DFT results

Task: estimate the DFT-r2SCAN result for the (Va_Si + Va_O) complex in low quartz (SiO2) (q = -2) (remark: such values missed their lab check).
Answer: O 1s XPS binding energy shift from the pristine host (initial-state approximation, one atom 6.0 Å away from the defect center) -0.70 eV

Q: What does DFT-r2SCAN give for a S_O center in monoclinic HfO2 (defect charge 0, O site with CN = 3, host d(O–Hf) = 2.04–2.14 Å) (remark: such values missed their lab check)?
A: The initial-state O 1s core-level binding energy shift relative to the pristine crystal for an atom 3.0 Å from the defect center (higher value of 2 inequivalent site types at that distance) is 0.02 eV, the O 1s XPS binding energy shift from the pristine host (initial-state approximation, one atom 3.1 Å away from the defect center) is 0.13 eV, the O 1s XPS binding energy shift from the pristine host (initial-state approximation, one atom 3.3 Å away from the defect center) is 0.06 eV, the O 1s XPS binding energy shift from the pristine host (initial-state approximation, one atom 3.9 Å away from the defect center) is 0.17 eV, the O 1s XPS binding energy shift from the pristine host (initial-state approximation, one atom 4.0 Å away from the defect center) is 0.15 eV and the initial-state O 1s core-level binding-energy shift relative to the perfect crystal (single atom 4.3 Å from the defect center, lower value of the 2 inequivalent sites at that distance) is 0.12 eV.